{"compound": "clean (0001) surface of cobalt", "system": "surface Co atom (bonded to 9 Co, and to W of the adsorbate; 0.1 Å below the adsorbate-free surface's top heavy atom) beside intact adsorbed WCl5, adsorbate coverage of 1.19 per nm²", "method": "r2SCAN+rVV10", "smallest bond length d(Co–Co) [Å]": 2.32, "d_max(Co–Co) [Å]": 2.49, "Co–W bond length to the adsorbate [Å]": 2.44}